Calculated properties

PBEsol on rescaled r²SCAN geometries run on cubic cobalt disilicide (CoSi2) in Fm-3m, no. 225, oxygen interstitial, other low-energy O position, 2 Si + 2 Co coordination, distance to nearest ideal Si site 1.33 Å (remark: not checked against measurements) finished: E − E_min, E_min being r2SCAN's most stable O site (2 Si neighbours, host Co off its ideal sites), without zero-point correction = 0.08 eV
r²SCAN run on orthorhombic dinickel silicide (Ni2Si) in Pnma, no. 62, sulfur interstitial, additional low-energy S_i geometry, neighbors Ni ×5 and Si ×2, nearest perfect-crystal Si site 1.54 Å away (remark: not checked against measurements; the small cell strains the interstitial, raising its energy) finished: ΔE without ZPE vs. the lowest-energy r2SCAN site (S next to 4 Ni and 2 Si) = 0.08 eV
r²SCAN run on cubic platinum dialuminide (PtAl2) in Fm-3m, no. 225, carbon interstitial, another low-lying site, C displaces Pt and occupies its site, adjacent to 6 Al (host Pt off the lattice sites), 0.60 Å from the nearest ideal Pt site (remark: not checked against measurements; the lowest interstitial has a host atom off its site, which may take a high barrier to reach) finished: E − E_min, E_min being r2SCAN's most stable C site (5 Al neighbours, host Pt off its ideal sites), without zero-point correction = 0.01 eV
r²SCAN run on cubic palladium (Pd) in Fm-3m, no. 225, helium interstitial, another low-energy configuration, He with 4 neighboring Pd, 1.61 Å from the closest Pd site of the perfect crystal (remark: not checked against measurements; run without spin, though r2SCAN would give the crystal moments) finished: energy relative to the most stable r2SCAN site (He with 6 Pd neighbors) excluding zero-point energy = 0.09 eV
r²SCAN run on trigonal divanadium nitride (V2N) in P-31m, no. 162, boron interstitial, other low-energy B position, 6 V + 2 N coordination, distance to nearest ideal V site 1.96 Å (remark: not checked against measurements; the lowest interstitial has a host atom off its site, which may take a high barrier to reach) finished: ΔE without ZPE vs. the lowest-energy r2SCAN site (B next to 6 V and 1 N, host N off-lattice) = 0.15 eV